First-principles data

compound; space group; case; method; remark; result
NbWCu₂Al₄; C2, No. 5; -; r²SCAN+SOC; -; mean density of states in a window of roughly ±0.4 eV centred on EF 0.554 states/eV per atom
Ru₅Rh; C2/m, No. 12; -; hybrid DFT (HSE06); -; mean density of states in a window of roughly ±0.4 eV centred on EF 0.702 states/eV per atom
Zr₅VC₆; C2/m, No. 12; -; DFT (LDA); -; mean density of states in a window of roughly ±0.4 eV centred on EF 0.293 states/eV per atom
CrNi₂In; Pm3̄m, No. 221; -; DFT-PBEsol; -; "mean density of states in a window of roughly ±0.4 eV centred on EF 0.943 states/eV per atom; spin polarisation in the vicinity of the Fermi level 27.85 %; largest local magnetic moment (spin contribution) 2.335 μ_B"
TiSn₃SSe₇; Pm, No. 6; -; OFR2; -; mean density of states in a window of roughly ±0.4 eV centred on EF 0.280 states/eV per atom
ZrMo₃S₂Te₆; P3m1, No. 156; -; rev-vdW-DF2; -; mean density of states in a window of roughly ±0.4 eV centred on EF 0.419 states/eV per atom
WTiSi₂C₄; P3m1, No. 156; ordered P3m1 structure with 10% unlike-atom pairs; DFT (r2SCAN); -; "mean density of states in a window of roughly ±0.4 eV centred on EF 0.283 states/eV per atom; energy difference ΔE with respect to the P3m1 arrangement having 20% dissimilar-atom pairs 7.335 meV per atom"
TaSn₃Te₈; P3̄m1, No. 164; -; r²SCAN+rVV10; -; mean density of states in a window of roughly ±0.4 eV centred on EF 0.458 states/eV per atom
RuCo₃NiAg₃; P1, No. 1; ordered P1 structure with 53% unlike-atom pairs; hybrid DFT (HSE06); -; "mean density of states in a window of roughly ±0.4 eV centred on EF 0.306 states/eV per atom; spin polarisation in the vicinity of the Fermi level -2.31 %; largest local magnetic moment (spin contribution) 2.223 μ_B"
RhAuCd2In2; P4/mmm; -; OFR2; -; mean density of states in a window of roughly ±0.4 eV centred on EF 0.466 states/eV per atom
Ti₂MoRh; Fm3̄m, No. 225; -; vdW-DF3-opt1; -; mean density of states in a window of roughly ±0.4 eV centred on EF 0.786 states/eV per atom
V₂Sn₃SSe₉; P3m1, No. 156; in the Ta₂Sn₃SSe₉ lattice; r²SCAN+rVV10; -; "mean density of states in a window of roughly ±0.4 eV centred on EF 0.366 states/eV per atom; spin polarisation in the vicinity of the Fermi level 67.76 %; largest local magnetic moment (spin contribution) 1.504 μ_B"
Ti₃VS₃Se₅; P3m1, No. 156; ε = +3% along [11̄00], all other strain components zero; r²SCAN+D3(BJ); -; "mean density of states in a window of roughly ±0.4 eV centred on EF 0.378 states/eV per atom; spin polarisation in the vicinity of the Fermi level 13.08 %; largest local magnetic moment (spin contribution) 1.226 μ_B"
W₂MoReSe₈; Imm2, No. 44; (010)-plane biaxial strain: +2%; rev-vdW-DF2; -; "mean density of states in a window of roughly ±0.4 eV centred on EF 0.260 states/eV per atom; ΔE vs. the undeformed cell 8.872 meV per atom; average in-plane stress (tensile positive) 3.278 GPa"
HfSb; Cmcm, No. 63; -; DFT-PBEsol; -; "mean density of states in a window of roughly ±0.4 eV centred on EF 0.530 states/eV per atom; energy relative to the P63/mmc phase -124.3 meV per atom"
Ta₂Sn₃Te₁₀; P3̄m1, No. 164; (0001)-plane biaxial strain: +3%; BEEF-vdW; -; mean density of states in a window of roughly ±0.4 eV centred on EF 0.590 states/eV per atom
Sc₈Au₆CdIn; C2/m, No. 12; -; BLYP; -; mean density of states in a window of roughly ±0.4 eV centred on EF 0.915 states/eV per atom
W₂IrRh₃Al₂; Cmmm, No. 65; -; AM05; -; mean density of states in a window of roughly ±0.4 eV centred on EF 0.358 states/eV per atom
TaV₃Ir₂Co₄; Pmn2₁, No. 31; -; BEEF-vdW; -; mean density of states in a window of roughly ±0.4 eV centred on EF 0.990 states/eV per atom
IrGa₄Al; I4/mcm, No. 140; (001) in-plane biaxial strain of -3.6%, no out-of-plane cell relaxation; optB88-vdW; doubtful: the average over energy may be far from the value at the Fermi level itself, and can even change the other way; mean density of states in a window of roughly ±0.4 eV centred on EF 0.363 states/eV per atom
KUCuS₃; Cmcm, No. 63; uniaxial strain ε = +1% along [001]; DFT-PBEsol; -; "mean density of states in a window of roughly ±0.4 eV centred on EF 0.957 states/eV per atom; spin polarisation in the vicinity of the Fermi level 97.30 %; largest local magnetic moment (spin contribution) 1.781 μ_B; ΔE vs. the undeformed cell 0.772 meV per atom; σ (uniaxial, tension positive) 1.093 GPa"
HfNbTaTiC₄; P1̄, No. 2; (100)-plane biaxial strain: -2.4%; r²SCAN+SOC; -; mean density of states in a window of roughly ±0.4 eV centred on EF 0.268 states/eV per atom
In₃B₃N₄P₂; Amm2, No. 38; at p = 15 GPa; vdW-DF-cx; -; mean density of states in a window of roughly ±0.4 eV centred on EF 0.205 states/eV per atom
Ba₂FeCu₃Ga₁₀; Cm, No. 8; at p = 7.5 GPa; DFT (LDA); -; mean density of states in a window of roughly ±0.4 eV centred on EF 0.367 states/eV per atom
ZrMo₂SnS₈; P2/m, No. 10; at p = 4 GPa; hybrid DFT (HSE06); -; mean density of states in a window of roughly ±0.4 eV centred on EF 0.176 states/eV per atom
Ta₄CoP; P4/mcc, No. 124; -; DFT-PBEsol; -; mean density of states in a window of roughly ±0.4 eV centred on EF 0.739 states/eV per atom
Ti6PdSn; P3; -; r²SCAN+D3(BJ); -; "mean density of states in a window of roughly ±0.4 eV centred on EF 1.054 states/eV per atom; ΔE relative to the Pm3̄ configuration -20.96 meV per atom"
CoIn₄Ni₈; C2/m, No. 12; -; DFT-PBEsol; -; "mean density of states in a window of roughly ±0.4 eV centred on EF 1.020 states/eV per atom; spin polarisation in the vicinity of the Fermi level -27.58 %; largest local magnetic moment (spin contribution) 1.490 μ_B"
ordered Hf₀.₅Ti₀.₅Te₂; P2/c, No. 13; -; rVV10; -; "mean density of states in a window of roughly ±0.4 eV centred on EF 0.498 states/eV per atom; ΔE relative to the P2/m configuration -0.314 meV per atom"
Mn₁₂Si₅; R32, No. 155; -; WC; -; "mean density of states in a window of roughly ±0.4 eV centred on EF 1.081 states/eV per atom; spin polarisation in the vicinity of the Fermi level -1.20 %; largest local magnetic moment (spin contribution) 2.469 μ_B"
La₈Pt₂Se₂TeS₃; C2/m, No. 12; (100)-plane biaxial strain: -2.25%; hybrid DFT (HSE06); -; "mean density of states in a window of roughly ±0.4 eV centred on EF 0.448 states/eV per atom; ΔE vs. the undeformed cell 16.64 meV per atom; average in-plane stress (tensile positive) -4.569 GPa"
Zr4S2Se5Te; P3m1; -1.5% biaxial strain in the (0001) plane; DFT (LDA); -; mean density of states in a window of roughly ±0.4 eV centred on EF 0.213 states/eV per atom